First-principles data

At the r²SCAN level, substitutional scandium on the palladium site (ScPd) (site 2 of 2) in TiAl3-type InPd3 (space group I4/mmm, #139) (1/24 substitution) shows a density of states within about 0.4 eV of the Fermi level of 0.392 states/eV per atom.
According to r2SCAN+SOC, EuGe2-type barium disilicide has a density of states within about 0.4 eV of the Fermi level of 0.287 states/eV per atom.
According to vdW-DF-C09, Sn3AlIr2Cd2 (space group Cm, #8) has a density of states within about 0.4 eV of the Fermi level of 0.332 states/eV per atom.
At the HSE06 level, substitutional titanium on the manganese site (TiMn) in MnCrAs (space group P4/nmm, #129) (1/8 substitution) shows a density of states within about 0.4 eV of the Fermi level of 0.108 states/eV per atom, a spin polarisation near the Fermi level of -33.48 %, a net spin moment of the cell of 2.968 μB and a largest spin moment on one atom of 4.429 μB.
According to rev-vdW-DF2, vanadium disulfide (space group Cmce, #64) has a density of states within about 0.4 eV of the Fermi level of 0.577 states/eV per atom, a spin polarisation near the Fermi level of -18.00 % and a largest spin moment on one atom of 0.650 μB.
According to r2SCAN+rVV10, Fe substituting for Ir in IrGe4 (space group P3121) (1 in 6) has a density of states within about 0.4 eV of the Fermi level of 0.235 states/eV per atom.
At the r²SCAN level, substitutional silver on the copper site (AgCu) (site 1 of 3) in Cu5Co3Ru2 (space group P-6m2, #187) (doped with 20% silver) shows a density of states within about 0.4 eV of the Fermi level of 0.673 states/eV per atom, a spin polarisation near the Fermi level of -8.44 %, a net spin moment of the cell of 5.182 μB and a largest spin moment on one atom of 1.871 μB.
At the PBEsol level, Ag2MnAlS4 (space group I-4) (remark: doubtful: the average over energy may be far from the value at the Fermi level itself, and can even change the other way) shows a density of states within about 0.4 eV of the Fermi level of 0.319 states/eV per atom.
According to HSE06, the neutral tellurium vacancy (VTe) (site 3 of 5) in La4AsTe7 (space group P-4m2, #115) (24-atom simulation cell) (remark: doubtful) has a density of states within about 0.4 eV of the Fermi level of 0.129 states/eV per atom.
According to HSE06, substitutional nitrogen on the carbon site (NC) in Cr23C6 (space group Fm-3m, #225) (1/6 substitution) has a density of states within about 0.4 eV of the Fermi level of 0.529 states/eV per atom.
At the optB88-vdW level, ZnRuTi2 (space group P4/mmm, #123) shows a density of states within about 0.4 eV of the Fermi level of 0.618 states/eV per atom.
According to MVS, a neutral aluminum interstitial (Al_i) in Al3Ag2Ni (space group P-6m2, #187) (24-atom simulation cell) has a density of states within about 0.4 eV of the Fermi level of 0.306 states/eV per atom.